{"compound": "Hf3Al3C5", "space_group": "P6_3/mmc", "method": "Meep, on r²SCAN", "wire-grid extinction ratio (ER) at λ = 248 nm [dB]": 43.8, "wire-grid polarizer transmittance at 248 nm [%]": 42}
{"compound": "Ga5Si2As5", "space_group": "P-421c", "system": "(001) surface", "method": "DFT (r2SCAN)", "ionization potential (IP) [eV]": 4.97}
{"compound": "Ba2Te7O16", "space_group": "P1", "method": "DFT (r2SCAN)", "average volume per atom [Å³/atom]": 18.3}
{"compound": "TiNbVO6", "space_group": "Cm", "method": "hybrid DFT (HSE06)", "calculated E_gap [eV]": 2.13}
{"compound": "Ba2PdTiO5", "space_group": "P4/mmm", "method": "r²SCAN+rVV10", "bulk elastic modulus [GPa]": 155}
{"compound": "LaPaO4", "space_group": "R-3m", "system": "temperature: 300", "method": "Boltzmann equation in PET-MAD, on a structure that the potential relaxed and DFT didn't", "average lattice thermal conductivity at room temperature from the Boltzmann transport equation with a machine-learned potential [W/mK]": 5.08, "BTE-calculated κ_latt in the direction of easiest heat flow at room temperature (ML interatomic potential) [W/mK]": 6.41, "smallest principal value of the MLIP-based BTE lattice thermal conductivity tensor at room temperature [W/mK]": 4.41, "κ_L anisotropy (max/min) at room temperature from the phonon BTE with an ML potential": 1.45, "average lattice thermal conductivity without isotope scattering at room temperature from the Boltzmann transport equation with a machine-learned interatomic potential [W/mK]": 5.08, "mean relative phonon linewidth at room temperature (BTE, machine-learning potential) [%]": 3.73}
{"compound": "GaAsO4 (gallium orthoarsenate)", "space_group": "I4_1md", "system": "temperature: 300", "method": "Boltzmann equation in the hybrid HSE06", "average lattice thermal conductivity at room temperature from the Boltzmann transport equation (HSE06) [W/mK]": 13.63, "smallest principal value of the lattice thermal conductivity tensor at room temperature (HSE06) [W/mK]": 10.9, "ratio of maximum to minimum directional lattice thermal conductivity at room temperature from the Boltzmann transport equation with HSE06": 1.74, "average fractional linewidth Γ/ω at room temperature from the HSE06 phonon BTE [%]": 1.67, "relative coherence contribution to the lattice thermal conductivity at room temperature (BTE, HSE06) [%]": 4.64}
{"compound": "Al2Si2O7", "space_group": "P-1", "method": "Slack's formula on r²SCAN's elastic constants", "lattice thermal conductivity estimated with the Slack equation at room temperature [W/mK]": 19.7}
{"compound": "Bi2MgO6 (magnesium bismuthate)", "space_group": "P4_2/mnm", "system": "temperature: 300, grain: 50", "method": "DFT (r2SCAN)", "lattice thermal conductivity along the most conductive direction at room temperature (BTE, r2SCAN) [W/mK]": 13.46, "direction-averaged phonon thermal conductivity of the isotopically pure crystal at room temperature from the Boltzmann transport equation with r2SCAN [W/mK]": 13.45, "four-phonon scattering fraction for heat-carrying modes at room temperature from the Boltzmann transport equation with r2SCAN [%]": 5.6, "Λ at κ_cum/κ_L = 0.5 (r2SCAN phonon BTE, 300 K) [nm]": 75.8, "phononic thermal conductivity κ_ph parallel to the crystallographic a axis at room temperature from the BTE at the r2SCAN level [W/mK]": 13.38, "κ_L along b at room temperature (r2SCAN, phonon BTE) [W/mK]": 13.38}
{"compound": "CaNbO2F", "space_group": "Pbcm", "method": "DFT (r2SCAN)", "magnetic moment [Bohr magnetons per atom]": 0.00}
{"compound": "InGaSb2", "space_group": "I-42d", "system": "(116) surface", "method": "r²SCAN+rVV10", "E_surf [J/m²]": 0.68}
{"compound": "Dy9S8F11", "space_group": "C2/m", "method": "hybrid DFT (HSE06)", "remark": "4f levels left out", "calculated E_gap [eV]": 2.20}
{"compound": "Cs6RbNaPb8", "space_group": "Pa-3", "method": "r²SCAN+rVV10", "bulk elastic modulus [GPa]": 12}
{"compound": "AlHfTe3", "space_group": "R-3", "system": "(01-15) surface", "method": "r²SCAN+rVV10", "E_surf [J/m²]": 0.30}
{"compound": "Na2W2O7 (sodium ditungstate)", "space_group": "Cmce", "method": "DFT (r2SCAN)", "E_f [eV atom⁻¹]": -2.34, "experiment": "formation enthalpy -2401 kJ/mol"}
{"compound": "ScPt2Al", "space_group": "P6_3/mmc", "system": "spin-orbit: if heavy", "method": "the Boltzmann equation for a metal (on r²SCAN's electron-phonon coupling, with PBEsol's spin-orbit correction)", "ρ_ph(300 K) [uOhm cm]": 27.10, "r2SCAN electron-phonon resistivity at room temperature in the lowest-resistivity direction, including any SOC correction [uOhm cm]": 22.25, "r2SCAN electrical resistivity anisotropy ratio (max/min, including any SOC correction)": 2.16, "r2SCAN electron mean free path at room temperature, including any spin-orbit correction [nm]": 6.3, "electron Drude lifetime τ_D at room temperature from r2SCAN, with spin–orbit correction if any [fs]": 9.4, "r2SCAN resistivity of a square wire of width 8 nm at room temperature, including any spin-orbit correction [uOhm cm]": 35.6}
{"compound": "zincblende germanium carbide", "method": "r²SCAN+rVV10", "elastic shear modulus [GPa]": 162, "Young's modulus E [GPa]": 380}
{"compound": "Nb6C5N", "space_group": "C2/m", "method": "DFT (r2SCAN)", "bulk elastic modulus [GPa]": 306}
{"compound": "Cu3TiTa3O11", "space_group": "Cc", "system": "temperature: 300", "method": "Boltzmann equation in r²SCAN+U", "r2SCAN+U direction-averaged lattice thermal conductivity κ_L at room temperature [W/mK]": 1.51, "lattice thermal conductivity along the least conductive direction at room temperature (BTE, r2SCAN+U) [W/mK]": 1.24, "lattice thermal conductivity anisotropy κ_max/κ_min at room temperature (r2SCAN+U, BTE)": 1.48, "average frequency-normalised phonon broadening at room temperature at the r2SCAN+U level [%]": 5.5, "off-diagonal share of the phonon thermal conductivity at room temperature in an r2SCAN+U BTE calculation [%]": 49.57}
{"compound": "NaPd3Pb5", "space_group": "P6/mmm", "method": "DFT (r2SCAN)", "elastic shear modulus [GPa]": 9, "Young's modulus E [GPa]": 26}
{"compound": "SrLaNiO4", "space_group": "I4mm", "system": "wavelength: 555, thickness: 200", "method": "r²SCAN, for the best-conducting or the mean polarisation", "photon energy for an interband contribution of 1 to the imaginary permittivity (light polarized along the best-conducting direction or polarization-averaged) [eV]": 0.35}
{"compound": "ScNi2Si", "space_group": "P6_3/mmc", "method": "DFT (r2SCAN)", "density ρ [g/cc]": 5.81, "E_hull (compound itself excluded from the hull) [meV/atom]": 39, "cohesive energy [eV atom⁻¹]": 5.24, "density of states at the Fermi energy [per eV per atom]": 0.50}
{"compound": "Pt6AsS11", "space_group": "P2/m", "system": "temperature: 300", "method": "Boltzmann equation in r²SCAN", "κ_l,avg (300 K, phonon BTE, r2SCAN) [W/mK]": 42.42, "lattice thermal conductivity along the least conductive direction at room temperature (r2SCAN) [W/mK]": 2.61, "ratio of the largest to the smallest principal lattice thermal conductivity at room temperature calculated with r2SCAN": 33.5, "average frequency-normalised phonon broadening at room temperature at the r2SCAN level [%]": 0.3, "relative coherence contribution to the lattice thermal conductivity at room temperature (BTE, r2SCAN) [%]": 0.47}
{"compound": "YZr2TaO8", "space_group": "P2/c", "system": "(011) face", "method": "DFT (r2SCAN)", "E_surf [J/m²]": 1.02}